Computed values

CuZn2AlSe4 (I-42m), interstitial H by the study of a defect (r²SCAN, against HSE06's band edges) => defect formation enthalpy at mid-gap E_F under the growth conditions most favourable to the defect 1.98 eV
Sr6Si2O (P2_1/c), point defect O_i by the study of a defect (r²SCAN, against HSE06's band edges) => defect formation enthalpy at mid-gap E_F under the growth conditions most favourable to the defect -0.38 eV, interstitial formation energy at mid-gap (elemental reference) -6.43 eV
strontium palladium arsenide Sr3PdAs2 (Pnma), point defect Si_i by the study of a defect (r²SCAN+rVV10, against HSE06's band edges) => defect formation enthalpy at mid-gap E_F under the growth conditions most favourable to the defect 2.75 eV, interstitial formation energy at mid-gap (elemental reference) 1.20 eV
SbS2 (C2/m), point defect Rh_Sb by the study of a defect (r²SCAN+rVV10, against HSE06's band edges) => defect formation enthalpy at mid-gap E_F under the growth conditions most favourable to the defect 1.24 eV
barium tin oxide BaSn3O4 (P-62c), point defect Li_i by the study of a defect (r²SCAN, against HSE06's band edges) => defect formation enthalpy at mid-gap E_F under the growth conditions most favourable to the defect 1.85 eV, interstitial formation energy at mid-gap (elemental reference) -0.13 eV
ordered Cd0.75Zn0.25Te (I-42m), point defect Cu_i by the study of a defect (r²SCAN, against HSE06's band edges) => defect formation enthalpy at mid-gap E_F under the growth conditions most favourable to the defect 1.01 eV, interstitial formation energy at mid-gap (elemental reference) 1.01 eV
silver indium gallium selenide Ag3InGa2Se6 (I-4), point defect Ti_Ag by the study of a defect (r²SCAN+rVV10, against HSE06's band edges) => defect formation enthalpy at mid-gap E_F under the growth conditions most favourable to the defect 1.65 eV
scandium indium oxide Sc2In4O9 (P-3c1), point defect Na_i by the study of a defect (r²SCAN, against HSE06's band edges) => defect formation enthalpy at mid-gap E_F under the growth conditions most favourable to the defect 0.61 eV, Na_i formation energy (E_F at midgap, elemental Na reference) -0.75 eV